Computed values

Task: estimate the r2SCAN result for the 189Os Mössbauer parameters of monoclinic Na3Ni2OsO6 (C2/m).
Answer: Os IS (vs. 189Ir source) -0.17 mm/s

Task: estimate the r2SCAN result for the 189Os Mössbauer parameters of hexagonal Y10OsAl3 (P63/mmc).
Answer: Os IS (vs. 189Ir source) -2.44 mm/s